| Formula | Space group | Case | Functional | Remark | Isotropic ²⁷Al HFCC [MHz] | ²⁷Al anisotropic hyperfine constant b (A∥ = a + 2b) [MHz] |
|---|---|---|---|---|---|---|
| wurtzite aluminium nitride | - | Ca replacing Al (Ca_Al), charge +1, spin 1, about Cs symmetry, nucleus: Al with 4 N at 1.87 to 1.90 Å, 4.54 Å from the atom with the most spin, mean of 2 alike | HSE06 | the isotropic part lacks core polarization | 1.51 | 0.81 |
| alpha-aluminium oxide | R-3c, rhombohedral | complex of Ga replacing Al and Si replacing Al (Ga_Al–Si_Al), charge 0, spin 1/2, about C3 symmetry, nucleus: Al with 6 O at 1.83 to 2.00 Å, 3.77 Å from the atom with the most spin, mean of 3 alike | HSE06 | this charge is never the stable one; the isotropic part lacks core polarization | 6.73 | 0.35 |